Simulation summary

We ran DFT-PBE on Hf$_{2}$Ti$_{2}$Nb$_{2}$Mo$_{3}$ [I4/mmm] and found that its shear modulus μ is 40 GPa and its Young's modulus of elasticity is 111 GPa. When Pd2CuZn [I4/mmm] is calculated with r2SCAN+rVV10, the shear modulus μ is 62.7 GPa and the Young's modulus of elasticity is 168 GPa. When V$_{2}$C [Pnma] is calculated with DFT-r2SCAN, the shear modulus μ is 133 GPa and the Young's modulus of elasticity is 339 GPa. When LiLaO2 [P21/c] is calculated with DFT-r2SCAN, the shear modulus μ is 52.5 GPa and the Young's modulus of elasticity is 136 GPa. When VTc$_{2}$Rh [Cmcm] is calculated with DFT-r2SCAN, the shear modulus μ is 68 GPa and the Young's modulus of elasticity is 188 GPa. When Ba$_{8}$PbGe$_{3}$ [Pm] is calculated with r2SCAN+rVV10, the shear modulus μ is 12 GPa and the Young's modulus of elasticity is 32 GPa. When Ag$_{2}$ZnSiO$_{4}$ [Pc] is calculated with DFT-r2SCAN, the shear modulus μ is 18 GPa and the Young's modulus of elasticity is 52 GPa. We ran DFT-r2SCAN on ThIr2Ge2 [P4/nmm] and found that its shear modulus μ is 70 GPa.